Calculated properties

## a 2-atom Fe cluster on a free monolayer of MoS2, with one top S in 16 missing, lowest heaped or upright form
r2SCAN+rVV10 results
shortest Fe-Fe distance within the cluster: 2.22 Å
shortest distance to a surface S atom: 2.25 Å
net Bader charge on the cluster: 0.74 e
net Hirshfeld spin moment on the cluster: 6.6 μB
adhesion energy against the free cluster frozen in this shape (positive if bound): 2.49 eV

## a 5-atom Fe cluster on monolayer MoSe2, lowest heaped or upright form
r2SCAN+rVV10 results
shortest Fe-Fe distance within the cluster: 2.31 Å
shortest distance to a surface Se atom: 2.40 Å
net Bader charge on the cluster: 0.92 e
net Hirshfeld spin moment on the cluster: 15.8 μB
adhesion energy against the free cluster frozen in this shape (positive if bound): 2.58 eV

## Fe_3 on clean Ge(100)-p(2×2) with buckled dimers, lowest form found, including any reaction with the surface
r2SCAN+rVV10 results
remark: may include a change of the surface itself; an atom lies within the surface; the lowest form lies wholly beneath the top layer; it reacts with the surface, and a lower structure may well be missing
shortest Fe-Fe distance within the cluster: 2.53 Å
shortest distance to a surface Ge atom: 2.38 Å
net Bader charge on the cluster: 0.69 e
net Hirshfeld spin moment on the cluster: 7.1 μB
adhesion energy against the free cluster frozen in this shape (positive if bound): 8.46 eV

## iron cluster containing 6 atoms, supported on iridium(111), lowest flat-lying form
r2SCAN+rVV10 results
remark: the program warned about an electronic state; its magnetic state differs between methods
shortest Fe-Fe distance within the cluster: 2.52 Å
shortest distance to a surface Ir atom: 2.45 Å
net Bader charge on the cluster: 2.69 e
net Hirshfeld spin moment on the cluster: 21.0 μB
adhesion energy against the free cluster frozen in this shape (positive if bound): 18.38 eV

## a 5-atom Fe cluster on bare ZrN(100), lowest heaped or upright form
r2SCAN+rVV10 results
shortest Fe-Fe distance within the cluster: 2.35 Å
shortest distance to a surface N atom: 1.93 Å
net Bader charge on the cluster: -0.35 e
net Hirshfeld spin moment on the cluster: 14.8 μB
adhesion energy against the free cluster frozen in this shape (positive if bound): 9.14 eV

## 6-atom Fe cluster on TiN(111) capped by 1 ML O occupying the N sites of the following layer, lowest flat-lying form
r2SCAN+rVV10 results
remark: an idealized termination
shortest Fe-Fe distance within the cluster: 2.34 Å
shortest distance to a surface O atom: 1.92 Å
net Bader charge on the cluster: 2.44 e
net Hirshfeld spin moment on the cluster: 20.4 μB
adhesion energy against the free cluster frozen in this shape (positive if bound): 7.62 eV